[RPBE] TiSiSb(001) slab (No. 129), slab: large: DFT (RPBE) adsorption energy for O* = 0.09 eV
[r2SCAN+rVV10] NaMg2InTe4 (I-42m): heat of formation = -0.85 eV per atom
[vdW-DF3-opt2] copper(I) iodide (No. 62): heat of formation = -0.12 eV per atom; vs observed: CuI (F-43m): formation enthalpy -67.8 kJ/mol (298.15 K)
[RPA, on RPBE's structures] Ru3GaGe2 (Cmmm), (131) surface, sites: 2: RPA adsorption energy of CO = -1.58 eV
[r2SCAN+rVV10] BiNa6S2 (No. 164): bulk modulus = 25 GPa
[r2SCAN] ZnBi2O6 (No. 136): V/N = 12.8 Å³ per atom
[r2SCAN] LuNb3O6 (P63/mcm): heat of formation = -2.97 eV per atom
[r2SCAN+rVV10] TiMg6Se8 (No. 225), Ag(i) center (remark: may include the filling of a band): Ag binding energy (one added atom) = -0.48 eV
[r2SCAN] Al2Ni3Ge (No. 164), C(i) center: C binding energy (one added atom) = -3.09 eV, V(host + one C atom) − V(host) = 11.3 Å³, net cell magnetic moment change ΔM for one added C atom = 0.00 μB
[r2SCAN] HfPbO4 (No. 18): modulus of rigidity = 56 GPa, elastic modulus (E) = 147 GPa
[r2SCAN+rVV10] Bi3Sr8SbTe2 (No. 5): crystallographic density Dx = 5.62 g/cm3, decomposition energy (negative if stable) = -8 meV/atom, cohesive energy per atom = 3.65 eV per atom
[r2SCAN] Al3Ni4Ce2 (No. 64): V/N = 15.9 Å³ per atom
[r2SCAN+rVV10] Mo6MgCaS8 (No. 1): modulus of rigidity = 34 GPa, elastic modulus (E) = 90 GPa
[r2SCAN+rVV10] W2SbTe3 (Pmn21): crystallographic density Dx = 9.69 g/cm3, cohesive energy per atom = 4.47 eV per atom, D(EF) = 0.413 per eV per atom
[optB86b-vdW] BiPb(061) slab (No. 63): electron work function = 4.06 eV
[r2SCAN] CaSrO2 (No. 166): heat of formation = -3.07 eV per atom
[r2SCAN] MoNbSb (No. 129): heat of formation = -0.06 eV per atom
[r2SCAN] Sr5O10As2(100) slab (No. 4): specific surface energy = 0.59 J/m2
[PBEsol] anosovite-type tantalum(V) nitride: modulus of rigidity = 102 GPa, elastic modulus (E) = 270 GPa
[r2SCAN] Cu4BiK2O8 (No. 13): heat of formation = -1.00 eV per atom
[the study of adsorption in HSE06+D4 (starting from r2SCAN's structures)] nickel chromate(011) slab (No. 63), slab: large: OH adsorption energy (HSE06+D4) = 1.70 eV
[r2SCAN+rVV10] Sn2ZnMgAs4 (No. 82): magnetic moment = 0.00 μB per atom
[HSE06] barium hexafluoroiridate(IV) (No. 148): calculated direct band gap = 2.24 eV
[r2SCAN] ThGeSe (No. 139): V/N = 24.2 Å³ per atom
[HSE06] Al3MgKN4 (No. 2): heat of formation = -1.12 eV per atom
[HSE06] K2ZnZrS4 (Cm): calculated direct band gap = 1.91 eV, calculated Eg^SOC = 1.91 eV
[r2SCAN+rVV10] Hf11LiRb3Te24 (No. 2): V/N = 34.1 Å³ per atom
[r2SCAN+rVV10] nickel phosphorus trisulfide (No. 12): crystallographic density Dx = 3.34 g/cm3, decomposition energy (negative if stable) = -63 meV/atom, cohesive energy per atom = 3.95 eV per atom
[the Bethe-Salpeter equation (on r2SCAN's bands)] BiCs20As3S16F8 (No. 38): Bethe-Salpeter binding energy Eb of the first singlet exciton = 1.516 eV, singlet–triplet energy gap ΔEST = 305.6 meV
[r2SCAN] Hf3NiS6 (No. 141): V/N = 20.1 Å³ per atom
[r2SCAN] Al2CuPN4(103) slab (No. 121): specific surface energy = 2.44 J/m2
[r2SCAN] BaCaO4 (No. 14): heat of formation = -2.10 eV per atom